Simulation summary

With r2SCAN+rVV10 on rescaled rev-vdW-DF2 geometries, we obtain for C substituting for one Ru atom at a depth of 4.6 Å in Ru(10-10) (C relaxes off the site) (remark: the same calculation in rev-vdW-DF2 missed its lab check on pure metals) a substitution energy of C for Ru (C referenced to gas-phase CH₄ minus 2 H₂, Ru to solid Ru) of 4.82 eV. Calculations on the Si-terminated (112) slab of tetragonal MoSi₂ with F substituted at one Si site 2.5 Å below the surface with RPBE on rescaled rev-vdW-DF2 geometries (remark: the same calculation in rev-vdW-DF2 missed its lab check on pure metals) yield a formation energy of substitutional F on the Si site relative to HF(g) − 1/2 H₂(g) and Si(s) of 3.59 eV and an E_seg (vs. equivalent site 4.4 Å deep, negative when this site is preferred) of -0.17 eV. Calculations on substitutional Nb on one Si site 4.4 Å below the Si-terminated C54-TiSi₂(111) surface (axes a < b < c) with BEEF-vdW on rescaled rev-vdW-DF2 geometries (remark: the same calculation in rev-vdW-DF2 missed its lab check on pure metals; the clean surface is partly reconstructed) yield a Nb_Si defect formation energy with chemical potentials from solid Nb and solid Si of 1.47 eV. With RPBE on rescaled rev-vdW-DF2 geometries, we obtain for Mo substituting for one Rh atom 4.5 Å beneath the stepped Rh(211) surface (remark: the same calculation in rev-vdW-DF2 missed its lab check on pure metals) a Mo_Rh defect formation energy with chemical potentials from solid Mo and solid Rh of -0.82 eV. With BEEF-vdW on rescaled rev-vdW-DF2 geometries, we obtain for Cl substituting for one Si atom at a depth of 5.0 Å in Ni/Si-terminated NiSi(010) (axes b < a < c) (remark: the same calculation in rev-vdW-DF2 missed its lab check on pure metals) a formation energy of substitutional Cl on the Si site relative to HCl(g) − 1/2 H₂(g) and Si(s) of 3.21 eV. With r2SCAN+rVV10 on rescaled rev-vdW-DF2 geometries, we obtain for Ru-doped Cu(111) (one substitutional Ru in the topmost layer) (remark: the same calculation in rev-vdW-DF2 missed its lab check on pure metals) a Ru_Cu defect formation energy with chemical potentials from solid Ru and solid Cu of 1.38 eV and an E_seg (vs. equivalent site 4.1 Å deep, negative when this site is preferred) of 0.38 eV.